Compound & Space group & Case & Theory & Remark & Result \\
\hline
MgZnSiO$_4$ & Imma, no. 74 & - & PBE+D3(BJ) & - & m$_h$* (harmonic average over directions) 1.139 m_0 \\
Rb$_4$SrMgZn$_2$F$_{12}$ & I4/mmm, no. 139 & - & PBE+D4 & doubtful & m$_h$* (harmonic average over directions) 1.423 m_0 \\
Ag$_3$In$_2$BiO$_6$ & C2/m, no. 12 & - & revPBE+D3(BJ) & doubtful & m$_h$* (harmonic average over directions) 1.703 m_0 \\
GeHf2SnSi2N8 & Pm & - & PBE & doubtful & m$_h$* (harmonic average over directions) 1.677 m_0 \\
CdI2-type hafnium(IV) sulfide & - & 2D sheet, 1 ML & PBE & - & m$_h$* (harmonic average over directions) 0.253 m_0 \\
GaAl$_2$InO$_6$ & Pm, no. 6 & - & PBEsol & doubtful & m$_h$* (harmonic average over directions) 2.063 m_0 \\
ZnSn$_3$O$_4$ & I4mm, no. 107 & - & PBE+D3(BJ)+U & - & m$_h$* (harmonic average over directions) 1.090 m_0 \\
Hg$_2$AlIn$_3$Se$_8$ & C2, no. 5 & - & PBEsol & - & m$_h$* (harmonic average over directions) 0.221 m_0; energy relative to the composition-weighted average of HgIn$_2$Se$_4$ and HgAl$_2$Se$_4$ in their I$\bar{4}$ forms 1.319 meV per atom \\
AlGaS3 & R3c & - & PBE+D3(BJ) & - & m$_h$* (harmonic average over directions) 0.619 m_0 \\
Ag$_2$ReTcO$_8$ & I$\bar{4}$, no. 82 & - & PBE & doubtful & m$_h$* (harmonic average over directions) 3.361 m_0 \\
tetragonal barium tin tetrafluoride & - & 2D sheet, 1 ML & PBE+D3 & - & m$_h$* (harmonic average over directions) 2.165 m_0 \\
Sn4SeS7 & P3m1 & - & GLLB-SC & - & m$_h$* (harmonic average over directions) 0.922 m_0 \\
ScAlSb$_2$ & R3m, no. 160 & - & PBE & - & m$_h$* (harmonic average over directions) 0.368 m_0; G$_{Hill}$ 9.05 GPa; polycrystalline Young's modulus (Hill) 25.36 GPa; single-crystal elastic constant C11 60.40 GPa; single-crystal elastic constant C12 29.40 GPa \\
MgCd$_4$HgSe$_4$S$_2$ & Cm, no. 8 & - & PBEsol & - & m$_h$* (harmonic average over directions) 0.214 m_0; energy relative to the composition-weighted average of MgCd$_4$HgSe$_6$ and MgCd$_4$HgS$_6$ in their Cm forms 12.06 meV per atom \\
Al$_6$As$_2$PSb$_3$ & P31m, no. 157 & - & PBEsol & - & m$_h$* (harmonic average over directions) 0.245 m_0; energy relative to the composition-weighted average of Al$_2$AsSb and Al$_2$PSb in their P3m1 forms -1.142 meV per atom \\
InGa$_2$Se$_2$S & Cm, no. 8 & 2D sheet, 1 ML & PBE+D3(BJ) & - & m$_h$* (harmonic average over directions) 2.556 m_0 \\
Zn10S6TeSe3 & P1 & - & r2SCAN & - & m$_h$* (harmonic average over directions) 0.390 m_0 \\
Mg$_3$Zn$_2$CdTe$_6$ & Cm, no. 8 & - & GLLB-SC & - & m$_h$* (harmonic average over directions) 0.307 m_0 \\
ordered In$_{0.8}$Ga$_{0.2}$P & Imm2, no. 44 & - & PBE & - & m$_h$* (harmonic average over directions) 0.163 m_0 \\
SiCO$_4$ & Cc, no. 9 & - & PBE+D3 & doubtful & m$_h$* (harmonic average over directions) 3.089 m_0 \\
Sn3S2Se4 & Cm & sheet, 1 layer & PBEsol & - & m$_h$* (harmonic average over directions) 0.412 m_0 \\
In$_2$Al$_8$P$_5$SbAs$_4$ & Cm, no. 8 & - & PBE & - & m$_h$* (harmonic average over directions) 0.361 m_0; energy relative to the composition-weighted average of In$_2$Al$_8$P$_5$Sb$_5$ and In$_2$Al$_8$P$_5$As$_5$ in their Cm forms 5.593 meV per atom \\
ε-molybdic anhydride & - & - & vdW-DF-cx & doubtful & m$_h$* (harmonic average over directions) 1.693 m_0 \\
Cu$_2$InAlO$_4$ & C2/m, no. 12 & - & PBEsol & doubtful & m$_h$* (harmonic average over directions) 2.954 m_0 \\
Y$_2$Sc$_2$InN$_5$ & C2/m, no. 12 & - & PBE & - & m$_h$* (harmonic average over directions) 0.523 m_0; G$_{Hill}$ 109.1 GPa; polycrystalline Young's modulus (Hill) 268.9 GPa \\
BiSbSeTe$_2$ & P2/m, no. 10 & 2D sheet, 1 ML & optB88-vdW & doubtful & m$_h$* (harmonic average over directions) 0.269 m_0 \\
boron nitride & Fmm2, no. 42 & 2D sheet, 5-layer stack & rev-vdW-DF2 & - & m$_h$* (harmonic average over directions) 0.922 m_0 \\
ScSbSe$_2$Te & R3m, no. 160 & - & AM05 & doubtful: the gap is so narrow that the bands may be inverted & m$_h$* (harmonic average over directions) 0.185 m_0 \\
BePdF6 & R-3 & - & PBE & - & m$_h$* (harmonic average over directions) 3.170 m_0; G$_{Hill}$ 41.45 GPa; polycrystalline Young's modulus (Hill) 99.86 GPa; single-crystal elastic constant C11 96.89 GPa; single-crystal elastic constant C12 10.91 GPa \\
Y$_2$Sc$_4$InGaN$_8$ & Fmm2, no. 42 & - & LDA & - & m$_h$* (harmonic average over directions) 0.376 m_0 \\
Si$_3$GeSn$_2$ & Imm2, no. 44 & - & PW91 & doubtful: the gap is so narrow that the bands may be inverted & m$_h$* (harmonic average over directions) 0.103 m_0 \\
Hf$_2$SiGeO$_8$ & P$\bar{1}$, no. 2 & - & PBE & - & m$_h$* (harmonic average over directions) 1.971 m_0 \\